Q: What does DFT (LDA) give for PtMoO4 (space group Pnc2) (remark: doubtful: the average over energy may be far from the value at the Fermi level itself, and can even change the other way)?
A: The density of states within about 0.4 eV of the Fermi energy is 0.371 states/eV per atom.

Q: What does WC give for Ni3Pd6Sn2Bi (space group P3m1)?
A: The density of states within about 0.4 eV of the Fermi energy is 0.731 states/eV per atom.

Q: What does DFT-PBEsol give for Ge3Si2C (space group P3m1) (external pressure of 2 GPa)?
A: The density of states within about 0.4 eV of the Fermi energy is 0.161 states/eV per atom.

Task: estimate the DFT-PBEsol result for Ca4Mn4P4CN3 (space group I4mm).
Answer: density of states within about 0.4 eV of the Fermi energy 0.435 states/eV per atom, degree of spin polarisation around EF -7.63 %, Voigt–Reuss–Hill shear modulus 69.97 GPa, VRH-averaged elastic modulus E 177.7 GPa, elastic tensor component C11 232.6 GPa and elastic tensor component C12 56.34 GPa

Task: estimate the v2-sregTM result for PdPt3Se8 (space group R-3) (+2.4% biaxial strain parallel to (0001)).
Answer: density of states within about 0.4 eV of the Fermi energy 0.656 states/eV per atom

Q: What does PBEsol+SOC give for LaSb2 (space group P4/nmm)?
A: The density of states within about 0.4 eV of the Fermi energy is 0.650 states/eV per atom.

Q: What does r2SCAN-L give for Sn3VS2Se6 (space group P3m1)?
A: The density of states within about 0.4 eV of the Fermi energy is 0.322 states/eV per atom, the degree of spin polarisation around EF is 67.61 % and the maximum local spin moment is 1.565 μ_B.

Task: estimate the MS-B86bl result for Sn2VMo2Se10 (space group P-3m1).
Answer: density of states within about 0.4 eV of the Fermi energy 0.469 states/eV per atom, degree of spin polarisation around EF 22.90 % and maximum local spin moment 1.568 μ_B